DFT results

formula  space group  theory  result  experiment
La2Rh2Ga  Cmce  r²SCAN  dimensionless electron–phonon coupling (EPC) strength λ 1.48; share of the total EPC constant due to the three lowest-frequency phonon branches 40 %; superconducting transition temperature 8.4 K; anisotropic superconducting transition temperature 8.7 K; McMillan T_c 7.9 K; T_c^AD 8.8 K  -
Co3Ni  Pm-3m  GGA-PBEsol  spin-resolved e-ph coupling parameter λ (minority spin) 0.74; transport EPC parameter in the minority spin channel 0.84  -
LaAg2  Imma  r²SCAN  dimensionless electron–phonon coupling (EPC) strength λ 0.57; share of the total EPC constant due to the three lowest-frequency phonon branches 39 %; superconducting transition temperature 0.96 K; anisotropic superconducting transition temperature 1.0 K; McMillan T_c 1.1 K; T_c^AD 1.1 K  -
Ti2Ni-type Mg2Pd  -  r²SCAN  dimensionless electron–phonon coupling (EPC) strength λ 0.27; share of the total EPC constant due to the three lowest-frequency phonon branches 10 %; superconducting transition temperature 0.00 K; anisotropic superconducting transition temperature 0.00 K; Sommerfeld constant γ including the electron-phonon factor (1 + λ) 3.3 mJ/(K² mol of formula units); DOS at E_F summed over both spin channels 0.37 per eV per atom  -
ζ-Fe2N-type W2C  -  PBEsol+SOC  dimensionless electron–phonon coupling (EPC) strength λ 0.72; share of the total EPC constant due to the three lowest-frequency phonon branches 14 %; superconducting transition temperature 5.6 K; anisotropic superconducting transition temperature 5.7 K; McMillan T_c 6.2 K; T_c^AD 6.4 K  W2C (cubic): superconducting temperature 5.2 K
YZnSn2  P4/nmm  PBEsol+SOC  dimensionless electron–phonon coupling (EPC) strength λ 0.67; share of the total EPC constant due to the three lowest-frequency phonon branches 51 %; superconducting transition temperature 1.3 K; anisotropic superconducting transition temperature 1.3 K; McMillan T_c 1.6 K; T_c^AD 1.7 K  -
MgNiGe  Pnma  r²SCAN  dimensionless electron–phonon coupling (EPC) strength λ 0.35; share of the total EPC constant due to the three lowest-frequency phonon branches 29 %; superconducting transition temperature 0.00 K; anisotropic superconducting transition temperature 0.10 K; Sommerfeld constant γ including the electron-phonon factor (1 + λ) 3.6 mJ/(K² mol of formula units); DOS at E_F summed over both spin channels 0.38 per eV per atom  -
Sc2Se  Cmcm  r²SCAN  dimensionless electron–phonon coupling (EPC) strength λ 0.29; share of the total EPC constant due to the three lowest-frequency phonon branches 19 %; superconducting transition temperature 0.00 K; anisotropic superconducting transition temperature 0.00 K; Sommerfeld constant γ including the electron-phonon factor (1 + λ) 6.4 mJ/(K² mol of formula units); DOS at E_F summed over both spin channels 0.70 per eV per atom  -
Nb8Ge  Fmmm  r²SCAN  dimensionless electron–phonon coupling (EPC) strength λ 0.83; share of the total EPC constant due to the three lowest-frequency phonon branches 32 %; superconducting transition temperature 6.4 K; anisotropic superconducting transition temperature 6.4 K; McMillan T_c 6.8 K; T_c^AD 7.0 K  -
ErNi2P2  I4/mmm  r²SCAN  dimensionless electron–phonon coupling (EPC) strength λ 0.28; share of the total EPC constant due to the three lowest-frequency phonon branches 21 %; critical temperature for superconductivity with the 4f electrons treated as nonmagnetic 0.00 K; anisotropic-gap critical temperature with the 4f electrons treated as non-magnetic 0.00 K; Sommerfeld constant γ including the electron-phonon factor (1 + λ) 4.6 mJ/(K² mol of formula units); DOS at E_F summed over both spin channels 0.31 per eV per atom  -
La2YO3  P-3m1  r²SCAN  dimensionless electron–phonon coupling (EPC) strength λ 0.92; share of the total EPC constant due to the three lowest-frequency phonon branches 39 %; superconducting transition temperature 10 K; anisotropic superconducting transition temperature 11 K; McMillan T_c 11 K; T_c^AD 11 K  -
YPdAuSi2  I-4m2  PBEsol+SOC  dimensionless electron–phonon coupling (EPC) strength λ 0.32; share of the total EPC constant due to the three lowest-frequency phonon branches 27 %; superconducting transition temperature 0.00 K; anisotropic superconducting transition temperature 0.00 K; Sommerfeld constant γ including the electron-phonon factor (1 + λ) 4.9 mJ/(K² mol of formula units); DOS at E_F summed over both spin channels 0.31 per eV per atom  -
Sc3NiPt2In3  P-62m  r²SCAN  dimensionless electron–phonon coupling (EPC) strength λ 0.55; share of the total EPC constant due to the three lowest-frequency phonon branches 27 %; superconducting transition temperature 1.4 K; anisotropic superconducting transition temperature 1.7 K; McMillan T_c 1.7 K; T_c^AD 1.7 K  -
Pd3Se4  Fd-3m  r²SCAN  dimensionless electron–phonon coupling (EPC) strength λ 0.40; share of the total EPC constant due to the three lowest-frequency phonon branches 27 %; superconducting transition temperature 0.19 K; anisotropic superconducting transition temperature 0.20 K; McMillan T_c 0.25 K; T_c^AD 0.25 K  -
SrIr2In2  I4/mmm  r²SCAN  dimensionless electron–phonon coupling (EPC) strength λ 0.30; share of the total EPC constant due to the three lowest-frequency phonon branches 53 %; superconducting transition temperature 0.00 K; anisotropic superconducting transition temperature 0.00 K; Sommerfeld constant γ including the electron-phonon factor (1 + λ) 5.8 mJ/(K² mol of formula units); DOS at E_F summed over both spin channels 0.38 per eV per atom  -
ZrPd2Pt5  I4/mmm  r²SCAN  dimensionless electron–phonon coupling (EPC) strength λ 0.35; share of the total EPC constant due to the three lowest-frequency phonon branches 30 %; superconducting transition temperature 0.00 K; anisotropic superconducting transition temperature 0.10 K; Sommerfeld constant γ including the electron-phonon factor (1 + λ) 28 mJ/(K² mol of formula units); DOS at E_F summed over both spin channels 1.10 per eV per atom  -
CaZn4  I4/mmm  r²SCAN  dimensionless electron–phonon coupling (EPC) strength λ 0.57; share of the total EPC constant due to the three lowest-frequency phonon branches 46 %; superconducting transition temperature 1.3 K; anisotropic superconducting transition temperature 1.4 K; McMillan T_c 1.6 K; T_c^AD 1.6 K  -
C15 HfW2  Fd-3m  PBEsol+SOC  dimensionless electron–phonon coupling (EPC) strength λ 0.20; share of the total EPC constant due to the three lowest-frequency phonon branches 17 %; superconducting transition temperature 0.00 K; anisotropic superconducting transition temperature 0.00 K; Sommerfeld constant γ including the electron-phonon factor (1 + λ) 3.5 mJ/(K² mol of formula units); DOS at E_F summed over both spin channels 0.42 per eV per atom  -
Fe4Ir2GaSi  P-4m2  GGA-PBEsol  spin-resolved e-ph coupling parameter λ (minority spin) 0.35; transport EPC parameter in the minority spin channel 0.39  -
Ta3B4  Immm  PBEsol+SOC  dimensionless electron–phonon coupling (EPC) strength λ 0.36; share of the total EPC constant due to the three lowest-frequency phonon branches 24 %; superconducting transition temperature 0.19 K; anisotropic superconducting transition temperature 0.23 K; McMillan T_c 0.23 K; T_c^AD 0.23 K  -